{"compound": "K2CrO2", "space_group": "P-3m1", "method": "PBEsol", "remark": "without LO-TO splitting", "ω_max(Γ) [cm-1]": 501}
{"compound": "Bi2Te3-type indium(III) telluride", "system": "+1.2% uniaxial strain along [0001]", "method": "r²SCAN+D3(BJ)", "remark": "without LO-TO splitting", "ω_max(Γ) [cm-1]": 157}
{"compound": "Th2N2Se", "space_group": "P-3m1, #164", "system": "+2% uniaxial strain along [1-100]", "method": "r2SCAN", "remark": "without LO-TO splitting", "ω_max(Γ) [cm-1]": 495}
{"compound": "As2OSeS", "space_group": "P1, #1", "system": "-0.8% biaxial strain in the (010) plane", "method": "r²SCAN+D3(BJ)", "remark": "without LO-TO splitting", "ω_max(Γ) [cm-1]": 738}
{"compound": "Ba2SrPbS4", "space_group": "P2/m, #10", "method": "PET-MAD-S 1.6 (machine-learned potential)", "remark": "without LO-TO splitting", "ω_max(Γ) [cm-1]": 240}
{"compound": "Rh2PtCu3", "space_group": "Amm2, #38", "method": "PET-MAD-S 1.6 (machine-learned potential)", "remark": "without LO-TO splitting", "ω_max(Γ) [cm-1]": 237}
{"compound": "HgIn4Sb4S", "space_group": "R3m, #160", "system": "+2% uniaxial strain along [1-100], other dimensions held", "method": "PBEsol", "remark": "without LO-TO splitting", "ω_max(Γ) [cm-1]": 288}
{"compound": "Cd3Se2Te", "space_group": "P3m1, #156", "system": "+1.5% biaxial strain in the (0001) plane", "method": "r2SCAN", "remark": "without LO-TO splitting", "ω_max(Γ) [cm-1]": 191}